- face-centered cubic elemental silver, monocrystalline, zero surface specularity, mean over crystallographic orientations: r2SCAN + SOC + a Boltzmann size-effect model (remark: not checked against measurements) square-wire resistivity at 295 K (5 nm wide) 18.4 μΩ cm, square-wire resistivity at 295 K (10 nm wide) 10.1 μΩ cm, square-wire resistivity at 295 K (20 nm wide) 5.95 μΩ cm, square-wire resistivity at 295 K (50 nm wide) 3.38 μΩ cm
- D022 niobium trialuminide [I4/mmm], Al3Ti-type (D0_22) monocrystal with (001) top facet, current flow along [100], zero surface specularity: r2SCAN + a Boltzmann size-effect model (remark: not checked against measurements; its bulk resistivity comes from a calculation that missed its lab check) square-wire resistivity at 295 K (5 nm wide) 175 μΩ cm, square-wire resistivity at 295 K (10 nm wide) 103 μΩ cm, square-wire resistivity at 295 K (20 nm wide) 65.5 μΩ cm
- Ga3 Lu1 [Pm-3m], (001) single crystal, in-plane transport perpendicular to [100], fully diffuse surface scattering (p = 0): r2SCAN + a Boltzmann size-effect model (remark: not checked against measurements; its bulk resistivity comes from a calculation that missed its lab check) square-wire resistivity at 295 K (5 nm wide) 31.5 μΩ cm, square-wire resistivity at 295 K (10 nm wide) 21.9 μΩ cm, square-wire resistivity at 295 K (20 nm wide) 17.0 μΩ cm
- Pd5ZnP [P4/mmm], (110) top surface, current along [1-10], single crystal with fully diffuse surfaces: r2SCAN + a Boltzmann size-effect model (remark: not checked against measurements; its bulk resistivity comes from a calculation that missed its lab check) square-wire resistivity at 295 K (5 nm wide) 50.4 μΩ cm, square-wire resistivity at 295 K (10 nm wide) 31.5 μΩ cm, square-wire resistivity at 295 K (20 nm wide) 21.8 μΩ cm
- lutetium monosilicide (LuSi) [Cmcm], (001)-oriented single crystal, current direction [100], completely diffuse boundary scattering at the surfaces: r2SCAN + a Boltzmann size-effect model (remark: not checked against measurements; its bulk resistivity comes from a calculation that missed its lab check) square-wire resistivity at 295 K (5 nm wide) 168 μΩ cm, square-wire resistivity at 295 K (10 nm wide) 108 μΩ cm, square-wire resistivity at 295 K (20 nm wide) 79.0 μΩ cm
- nickel monosilicide (NiSi) [Pmmn], upper face (010), I parallel to the (010) plane and ⊥ [100], single grain, diffuse surfaces (p = 0), lattice parameters with a less than b: r2SCAN + a Boltzmann size-effect model (remark: not checked against measurements; its bulk resistivity comes from a calculation that missed its lab check) square-wire resistivity at 295 K (5 nm wide) 19.7 μΩ cm, square-wire resistivity at 295 K (10 nm wide) 13.5 μΩ cm, square-wire resistivity at 295 K (20 nm wide) 10.3 μΩ cm
- Mg [I4/mmm], (110) top surface, current in that plane and perpendicular to [1-11], single crystal with fully diffuse surfaces: r2SCAN + a Boltzmann size-effect model (remark: not checked against measurements; in this method it relaxed into a higher symmetry; the lattice has imaginary phonons at 295 K in one or more functionals) square-wire resistivity at 295 K (5 nm wide) 19.0 μΩ cm, square-wire resistivity at 295 K (10 nm wide) 11.2 μΩ cm, square-wire resistivity at 295 K (20 nm wide) 7.18 μΩ cm
- Ca1 Cu2 Si2 [I4/mmm], (110)-oriented single crystal, current direction [1-11], completely diffuse boundary scattering at the surfaces: r2SCAN + a Boltzmann size-effect model (remark: not checked against measurements; its bulk resistivity comes from a calculation that missed its lab check) square-wire resistivity at 295 K (5 nm wide) 27.2 μΩ cm, square-wire resistivity at 295 K (10 nm wide) 17.4 μΩ cm, square-wire resistivity at 295 K (20 nm wide) 12.3 μΩ cm
- Co2 Hf1 Si2 [I4/mmm], monocrystalline, zero surface specularity, mean over crystallographic orientations: RPBE + a Boltzmann size-effect model (remark: not checked against measurements; its bulk resistivity comes from a calculation that missed its lab check) square-wire resistivity at 295 K (5 nm wide) 45.9 μΩ cm, square-wire resistivity at 295 K (10 nm wide) 31.2 μΩ cm, square-wire resistivity at 295 K (20 nm wide) 23.7 μΩ cm, square-wire resistivity at 295 K (50 nm wide) 19.3 μΩ cm
- CaCu5-type LaCu5 [P6/mmm], averaged over orientations, single crystal with fully diffuse surfaces: PBEsol + a Boltzmann size-effect model (remark: not checked against measurements; its bulk resistivity comes from a calculation that missed its lab check; the phonons aren't converged) square-wire resistivity at 295 K (5 nm wide) 49.6 μΩ cm, square-wire resistivity at 295 K (10 nm wide) 37.2 μΩ cm, square-wire resistivity at 295 K (20 nm wide) 31.0 μΩ cm, square-wire resistivity at 295 K (50 nm wide) 27.5 μΩ cm
- MgNiGe [Pnma], (011) top surface, current along [100], single crystal with fully diffuse surfaces: r2SCAN + a Boltzmann size-effect model (remark: not checked against measurements; its bulk resistivity comes from a calculation that missed its lab check) square-wire resistivity at 295 K (5 nm wide) 81.4 μΩ cm, square-wire resistivity at 295 K (10 nm wide) 56.3 μΩ cm, square-wire resistivity at 295 K (20 nm wide) 43.4 μΩ cm
- purple plague (AuAl2) [Fm-3m], monocrystalline, zero surface specularity, mean over crystallographic orientations: PBEsol + a Boltzmann size-effect model (remark: not checked against measurements; its bulk resistivity comes from a calculation that missed its lab check) square-wire resistivity at 295 K (5 nm wide) 25.5 μΩ cm, square-wire resistivity at 295 K (10 nm wide) 15.6 μΩ cm, square-wire resistivity at 295 K (20 nm wide) 10.6 μΩ cm, square-wire resistivity at 295 K (50 nm wide) 7.56 μΩ cm
- Au2 Ga2 In1 [P6_3/mmc], monocrystalline, zero surface specularity, mean over crystallographic orientations: r2SCAN + a Boltzmann size-effect model (remark: not checked against measurements; its bulk resistivity comes from a calculation that missed its lab check) square-wire resistivity at 295 K (5 nm wide) 41.2 μΩ cm, square-wire resistivity at 295 K (10 nm wide) 27.1 μΩ cm, square-wire resistivity at 295 K (20 nm wide) 19.9 μΩ cm, square-wire resistivity at 295 K (50 nm wide) 15.7 μΩ cm
- CrB-type tungsten monoboride, monocrystalline, zero surface specularity, mean over crystallographic orientations: PBEsol + a Boltzmann size-effect model (remark: not checked against measurements; its bulk resistivity comes from a calculation that missed its lab check) square-wire resistivity at 295 K (5 nm wide) 27.7 μΩ cm, square-wire resistivity at 295 K (10 nm wide) 20.3 μΩ cm, square-wire resistivity at 295 K (20 nm wide) 16.6 μΩ cm, square-wire resistivity at 295 K (50 nm wide) 14.5 μΩ cm
- B2 Ir3 Lu1 [P6/mmm], monocrystalline, zero surface specularity, mean over crystallographic orientations: RPBE + a Boltzmann size-effect model (remark: not checked against measurements; its bulk resistivity comes from a calculation that missed its lab check; the phonons aren't converged; the lattice has imaginary phonons at 295 K in one or more functionals) square-wire resistivity at 295 K (5 nm wide) 139 μΩ cm, square-wire resistivity at 295 K (10 nm wide) 112 μΩ cm, square-wire resistivity at 295 K (20 nm wide) 98.9 μΩ cm, square-wire resistivity at 295 K (50 nm wide) 91.2 μΩ cm
- Ge1 Rh3 Y2 [R-3m], (10-11)-oriented single crystal, current direction [01-1-1], completely diffuse boundary scattering at the surfaces: r2SCAN + a Boltzmann size-effect model (remark: not checked against measurements; its bulk resistivity comes from a calculation that missed its lab check) square-wire resistivity at 295 K (5 nm wide) 51.0 μΩ cm, square-wire resistivity at 295 K (10 nm wide) 38.4 μΩ cm, square-wire resistivity at 295 K (20 nm wide) 31.9 μΩ cm